When Ni(EtCp)2 adsorbed on Ni/Si-terminated NiSi(111) precovered with 3.9 I per nm² (1.54 nm² cell) is calculated with rev-vdW-DF2, the shortest bond from adsorbate C to surface Si is 1.97 Å, the longest C-C bond length within the adsorbate is 1.55 Å and the longest Ni-C bond length within the adsorbate is 2.14 Å.
When CNH adsorbed on Si-terminated IrSi(011) (axes b < a < c) with 15.3 Si per nm² adsorbed beforehand (1.57 nm² cell) is calculated with rev-vdW-DF2 (remark: the surface itself rearranges; an adsorbed state may be short-lived; the layer is metastable), the shortest bond from adsorbate C to surface Si is 1.84 Å, the shortest bond from adsorbate N to surface Si is 1.83 Å, the C-N bond length within the adsorbate is 1.35 Å and the N-H bond length within the adsorbate is 1.03 Å.
We ran rev-vdW-DF2 on CH3 adsorbed on Ni-terminated δ-Ni2Si(100) (axes b < a < c) precovered with 7.6 CH3 per nm² (1.05 nm² cell) (remark: the layer rearranges into a higher form than its reference, and a lower one may exist; the search may have missed a lower arrangement of the layer) and found that its shortest bond from adsorbate C to surface Si is 1.95 Å, its shortest bond from adsorbate C to surface Ni is 2.31 Å and its longest C-H bond length within the adsorbate is 1.12 Å.